compound; system; functional; remark; work of adhesion [J/m²]; work of separation (each face keeping its interfacial atoms) [J/m²]
coincidence interface of Mo(110) with Si-terminated 3C-SiC(111); lattices matched 6:5 by surface cells, in-plane rotation 19.5°, SiC lattice strained to fit by 2.3% and 0.2%; RPBE; "the same calculation in r2SCAN missed its lab check; an idealized interface; its electronic or magnetic state is unsure"; 3.32; 3.70